DFT results

complexation of aqueous VO(O2)(OH)(H2O)3 by H2O2 to form VO(HO2)(O2)(H2O) plus 3 H2O, ligand, in any protonation state: peroxide | r2SCAN-D4/SMD//B3LYP-D4 with no outer waters (remark: not checked against measurements, and ωB97M-V/SMD's mean absolute error on binding constants is 8.1 log units) | common logarithm of the reaction equilibrium constant at 25 °C 8.9
aqueous equilibrium [MoO3(OH)]⁻ + C9H7NO ⇌ [MoO3(C9H6NO)(H2O)]⁻, ligand, in any protonation state: 8-hydroxyquinolinate | PBE0-D3(BJ)/SMD//B3LYP-D4 with no outer waters (remark: not checked against measurements, and ωB97M-V/SMD's mean absolute error on binding constants is 8.1 log units) | common logarithm of the reaction equilibrium constant at 25 °C -1.8
the aqueous equilibrium [WO3(OH)]⁻ + H3PO4 + H2O ⇌ [WO2(HPO4)(OH)(H2O)2]⁻, ligand, in any protonation state: phosphate | DLPNO-CCSD(T)/CBS//B3LYP-D4 plus ωB97M-V/SMD solvation with no outer waters (remark: not checked against measurements, and ωB97M-V/SMD's mean absolute error on binding constants is 8.1 log units) | common logarithm of the reaction equilibrium constant at 25 °C 2.9
[TiO(H2O)5]²⁺ + NH2OH ⇌ [Ti(NH2O)(OH)(H2O)4]²⁺ + H2O in water, ligand, in any protonation state: hydroxylamine | ωB97M-V/SMD//B3LYP-D4 with 12 explicit outer waters plus a DLPNO-CCSD(T) correction found without them (remark: not checked against measurements, and ωB97M-V/SMD's mean absolute error on binding constants is 1.8 log units) | common logarithm of the reaction equilibrium constant at 25 °C -0.6
complexation of aqueous NbO(OH)3(H2O)2 by C2H5NO2 to form NbO(C2H4NO2)(OH)2(H2O) plus 2 H2O, ligand, in any protonation state: glycinate | ωB97M-V/SMD//B3LYP-D4 with 12 explicit outer waters (remark: not checked against measurements, and ωB97M-V/SMD's mean absolute error on binding constants is 1.8 log units) | common logarithm of the reaction equilibrium constant at 25 °C 1.1 | standard free energy of reaction (ΔG°_r, 25 °C) -6.0 kJ mol⁻¹
exchange equilibrium [TiO(C2O4)(OH)2]^2- + C2H2O4 <=> [Ti(C2O4)2(OH)2]^2- + H2O in aqueous medium, ligand, in any protonation state: oxalate | DLPNO-CCSD(T)/CBS//B3LYP-D4 plus ωB97M-V/SMD solvation with no outer waters (remark: not checked against measurements, and ωB97M-V/SMD's mean absolute error on binding constants is 8.1 log units) | common logarithm of the reaction equilibrium constant at 25 °C 14.1
the aqueous equilibrium [MoO3F(H2O)2]⁻ + HF ⇌ [MoO2F2(OH)(H2O)]⁻ + H2O | r2SCAN-D4/SMD//B3LYP-D4 with 12 explicit outer waters (remark: not checked against measurements, and ωB97M-V/SMD's mean absolute error on binding constants is 1.8 log units) | common logarithm of the reaction equilibrium constant at 25 °C -1.2
the aqueous equilibrium [MoO3(OH)]⁻ + C2H4O2 ⇌ [MoO3(C2H3O2)]⁻ + H2O, ligand, in any protonation state: acetate | PBE0-D3(BJ)/SMD//B3LYP-D4 with no outer waters (remark: not checked against measurements, and ωB97M-V/SMD's mean absolute error on binding constants is 8.1 log units) | common logarithm of the reaction equilibrium constant at 25 °C -1.9